Simulation summary

- H interstitial in amorphous InGaZnO4 (cooling rate 270 K/ps), 168-atom supercell, sample 6, EF at the CBM, referenced to ½H2: HSE06 (relaxed in HSE06) (remark: a learned potential made the glass; not checked against measurements; includes a lasting rearrangement of the glass) formation energy E_f at the most favorable site for OH with two neighboring trapped electrons at charge -1 -0.46 eV